Computed values

r2SCAN+rVV10 predicts that a neutral vacancy on the selenium sublattice (site 4 of 4) in Mo3VSe8 [Imm2] (supercell size: 24 atoms) has a density of states N(E) averaged over approximately EF ± 0.4 eV of 0.229 states/eV per atom, an electron spin polarization in an energy window around EF of -9.17 %, a net spin magnetization integrated over the cell of 1.792 μ_B and a max. atomic spin moment ms of 1.235 μ_B.
HISS gives a neutral vacancy on the gallium sublattice (site 3 of 3) in Y2AuZn3Ga4 [P-4m2] (supercell size: 30 atoms) a density of states N(E) averaged over approximately EF ± 0.4 eV of 0.288 states/eV per atom.